Calculated properties

When Y3Mg3Pd2Ag (space group No. 189) is calculated with r²SCAN, the permittivity at 633 nm (ε1) is -9.7 and the permittivity at 633 nm (ε2) is 17.
We ran r²SCAN+rVV10 on LiNb2OTe4Cl10 (space group No. 1) and found that its mean Bader basin volume (Li) is 3.6 Å³, its mean Bader basin volume (Nb) is 10.6 Å³, its mean Bader basin volume (O) is 14.3 Å³, its mean Bader basin volume (Te) is 36.1 Å³ and its mean Bader basin volume (Cl) is 29.2 Å³.
When La5Ti4O15 (space group No. 14) is calculated with r²SCAN+U, the elastic constant (C11) is 272 GPa, the elastic constant (C12) is 132 GPa, the elastic constant (C13) is 101 GPa, the elastic constant (C22) is 294 GPa, the elastic constant (C23) is 99.2 GPa and the elastic constant (C33) is 232 GPa.
We ran r²SCAN on Ni2SnGe (space group Pbcm) and found that its nearest neighbours (Ni–Ge) is 2.39 Å and its nearest neighbours (Ni–Sn) is 2.61 Å.
We ran r²SCAN on Tl2IrF6 (space group No. 139) and found that its electrons per atom (filled shells, F 2p) is 5.5 and its band centre from the valence band top (filled shells, F 2p) is -4.53 eV.
When TiPd3Pt4 (space group No. 139) is calculated with r²SCAN, the calculated band gap with spin-orbit coupling is 0.00 eV.
When TlCdF3 (thallium cadmium trifluoride) (space group No. 161) is calculated with r²SCAN, the field gradient Vzz (Tl) is 3.73 ×10²¹ V/m², the field gradient's asymmetry (Tl) is 0.00, the field gradient Vzz (Cd) is 1.13 ×10²¹ V/m², the field gradient's asymmetry (Cd) is 0.00, the field gradient Vzz (F) is 7.24 ×10²¹ V/m² and the field gradient's asymmetry (F) is 0.05.
We ran r²SCAN on BaCu2(PO4)2 (space group No. 2) and found that its volume is 12.4 Å³/atom.
When Cu3GeO4 (space group No. 31) is calculated with r²SCAN+U, the nearest neighbours (Ge–O) is 1.74 Å and the nearest neighbours (Cu–O) is 1.91 Å.
We ran r²SCAN on YSc3S6 (space group P21/m) and found that its elastic constant (C44) is 47.6 GPa, its elastic constant (C55) is 42.1 GPa, its elastic constant (C66) is 31.9 GPa, its elastic constant (C15) is 10.5 GPa, its elastic constant (C25) is -1.0 GPa and its elastic constant (C35) is -8.1 GPa.
When GdBiF6 (space group No. 38) is calculated with r²SCAN, the mean Bader basin volume (Gd) is 13.7 Å³, the mean Bader basin volume (Bi) is 15.3 Å³ and the mean Bader basin volume (F) is 12.5 Å³.
We ran r²SCAN on MnPdAu2 (space group No. 123) and found that its net moment is 1.11 μB/atom.